Calculated properties

TiTa4Co5 [#123] | vdW-DF3-opt2 | D(E) averaged from about 0.2 eV below to about 0.2 eV above EF 0.970 states/eV per atom
VIr4Si5 [P3m1] | GGA-PBEsol | D(E) averaged from about 0.2 eV below to about 0.2 eV above EF 0.446 states/eV per atom
Hg4SnS5 [R-3m] | GGA-PBEsol | D(E) averaged from about 0.2 eV below to about 0.2 eV above EF 0.247 states/eV per atom
Co3Ni7 [#38] | rMS-RPBEl | D(E) averaged from about 0.2 eV below to about 0.2 eV above EF 0.894 states/eV per atom | spin polarization near EF -67.08 % | largest local magnetic moment (spin contribution) 1.864 μ_B
yttrium bismuthide (YBi) [#221] | rMS-RPBEl | D(E) averaged from about 0.2 eV below to about 0.2 eV above EF 1.033 states/eV per atom
Zr4GaSiC2 [#187] | r2SCAN-L | D(E) averaged from about 0.2 eV below to about 0.2 eV above EF 0.369 states/eV per atom
Y3Pd2Cd [#123] | WC | D(E) averaged from about 0.2 eV below to about 0.2 eV above EF 0.679 states/eV per atom
B2 CoGa, +3.6% uniaxial strain along [001], other dimensions held | DFT-LDA | D(E) averaged from about 0.2 eV below to about 0.2 eV above EF 0.611 states/eV per atom | mean Fermi velocity ⟨vF⟩ 2.922 10⁵ m/s | E_strain 9.691 meV/atom | stress along the uniaxial loading direction (positive for tension) 7.487 GPa
Ga4BN4As [#160] | rev-vdW-DF2 | D(E) averaged from about 0.2 eV below to about 0.2 eV above EF 0.129 states/eV per atom
YScTi4Co2 [#6], at 2.5 GPa | GGA-PBEsol | D(E) averaged from about 0.2 eV below to about 0.2 eV above EF 1.243 states/eV per atom
Sc3HfZn4 [#123] | HSE03+SOC | D(E) averaged from about 0.2 eV below to about 0.2 eV above EF 0.606 states/eV per atom
Tl2WBr6 [Fm-3m], -3% biaxial strain in the (111) plane, other dimensions held | r2SCAN+SOC | D(E) averaged from about 0.2 eV below to about 0.2 eV above EF 0.912 states/eV per atom | E_strain 9.175 meV/atom | direction-averaged in-plane stress σip (positive for tension) -1.807 GPa
PbGe3 [#115], +1% biaxial strain in the (110) plane, other dimensions held | HSE | D(E) averaged from about 0.2 eV below to about 0.2 eV above EF 0.049 states/eV per atom
Ca2Fe2Ge2C [#12] | DFT-LDA | D(E) averaged from about 0.2 eV below to about 0.2 eV above EF 0.458 states/eV per atom
SnIn2GeP4 [#42] | WC | D(E) averaged from about 0.2 eV below to about 0.2 eV above EF 0.124 states/eV per atom
HfTaZr [I4mm] | r²SCAN | D(E) averaged from about 0.2 eV below to about 0.2 eV above EF 1.639 states/eV per atom | mean Fermi velocity ⟨vF⟩ 3.417 10⁵ m/s
Sn2GePb [#122] | GGA-PBEsol | D(E) averaged from about 0.2 eV below to about 0.2 eV above EF 0.109 states/eV per atom
La2P [#139], -2.25% biaxial strain in the (001) plane | DFT-LDA | D(E) averaged from about 0.2 eV below to about 0.2 eV above EF 1.134 states/eV per atom | E_strain 11.95 meV/atom | direction-averaged in-plane stress σip (positive for tension) -3.443 GPa
ZrPd2PtSi4 [#6] | TPSS | D(E) averaged from about 0.2 eV below to about 0.2 eV above EF 0.400 states/eV per atom
LiGa6Al [#123], at 10 GPa | M06-SX | D(E) averaged from about 0.2 eV below to about 0.2 eV above EF 0.254 states/eV per atom
MnNiGa4 [#123] | WC | D(E) averaged from about 0.2 eV below to about 0.2 eV above EF 0.499 states/eV per atom | spin polarization near EF -18.96 % | largest local magnetic moment (spin contribution) 2.564 μ_B
Sc2N [P63mc] | OFR2 | D(E) averaged from about 0.2 eV below to about 0.2 eV above EF 0.733 states/eV per atom
Hf2CSe [#194], +0.8% biaxial strain in the (0001) plane | HSE | D(E) averaged from about 0.2 eV below to about 0.2 eV above EF 0.135 states/eV per atom
Sc2Ag2Cu2CdIn [#115] | HSE | D(E) averaged from about 0.2 eV below to about 0.2 eV above EF 0.415 states/eV per atom | G_VRH 30.88 GPa | isotropic Young's modulus in the Voigt–Reuss–Hill (VRH) scheme 83.26 GPa | elastic stiffness coefficient c11 152.2 GPa | elastic stiffness coefficient c12 37.03 GPa | elastic stiffness coefficient c13 85.27 GPa
PtCoGeSi [#99] | rSCAN | D(E) averaged from about 0.2 eV below to about 0.2 eV above EF 0.584 states/eV per atom | mean Fermi velocity ⟨vF⟩ 3.282 10⁵ m/s
plutonium triiodide (PuI3), freestanding sheet | GGA-PBEsol (remark: doubtful) | D(E) averaged from about 0.2 eV below to about 0.2 eV above EF 2.148 states/eV per atom | spin polarization near EF 100 %
V2B [I4/mcm], at 10 GPa | HSE | D(E) averaged from about 0.2 eV below to about 0.2 eV above EF 0.379 states/eV per atom
ZrPd8 [I4/mmm], at 8 GPa | vdW-DF3-opt2 | D(E) averaged from about 0.2 eV below to about 0.2 eV above EF 0.914 states/eV per atom
La4PdAg3 [#25], -0.75% biaxial strain in the (001) plane | r2SCAN+SOC | D(E) averaged from about 0.2 eV below to about 0.2 eV above EF 0.879 states/eV per atom
SnGe3S4 [#47] | r²SCAN | D(E) averaged from about 0.2 eV below to about 0.2 eV above EF 0.022 states/eV per atom
cubic Laves phase NbCr2, at 3 GPa | r²SCAN | D(E) averaged from about 0.2 eV below to about 0.2 eV above EF 1.009 states/eV per atom
Co2Ga2Ge [#164], +2% biaxial strain in the (0001) plane, other dimensions held | GGA-PBEsol | D(E) averaged from about 0.2 eV below to about 0.2 eV above EF 0.725 states/eV per atom | E_strain 12.17 meV/atom | direction-averaged in-plane stress σip (positive for tension) 7.080 GPa